First-principles data

thermal ALD of rhodium films on the Rh(111) substrate by sequential exposures to [Rh(acac)3] and N2O, doses: 10 Pa for 2 s then 100 Pa for 10 s, with 5 s purges, acac: acetylacetonate by a mean-field microkinetic model on optB88-vdW//rev-vdW-DF2 (worse than guessing on published processes) (remark: this model missed its lab check; the model has no sink for the precursor's carbon, so any that stays limits growth; no growth of Rh, with solid C favoured; that may be false, as this functional puts deposition too far uphill) => net growth per cycle of rhodium at a deposition temperature of 100 °C 0.00 atoms/nm²